DFT results

A Ga atom (with a share of the trapped electrons; neighbours O at 1.88, 1.91, 2.04 and 2.12 Å; nearest metal In at 2.75 Å; 2.75 Å from the defect) at interstitial H (charge -1; as a hydroxyl; nearest metals Zn at 2.4 Å, Zn at 2.4 Å, Zn at 2.4 Å, Ga at 2.6 Å and In at 2.7 Å) in amorphous 5:1:6 indium-gallium-zinc oxide was studied in DFT (r2SCAN) (remark: such values missed their lab check; a learned potential made the glass; it may ionize in a larger cell; metals trap two of the electrons, and in HSE06 such forms are almost never as stable as charge +1; includes a lasting rearrangement of the glass), where its ⁷¹Ga quadrupolar coupling constant C_Q equals 11.0 MHz and its asymmetry parameter of the nuclear quadrupole interaction equals 0.49. Within DFT (r2SCAN), an O atom (bonded to 1 In, 1 Ga and 2 Zn; 3.38 Å from the defect) at interstitial H (charge +1; as a hydroxyl; nearest metals In at 2.4 Å, Zn at 2.4 Å, Zn at 2.5 Å, Zn at 2.6 Å and Zn at 2.7 Å) in amorphous 2:1:3 indium-gallium-zinc oxide (remark: not checked against measurements; a learned potential made the glass; without the cell's charged background, about 0.2 eV higher per unit of positive charge; with the core hole its sign may differ) is found to have an initial-state O 1s binding energy relative to the average for oxygen in the defect-free film of 0.89 eV and a change in the atom's initial-state O 1s binding energy on introducing the defect of 0.17 eV.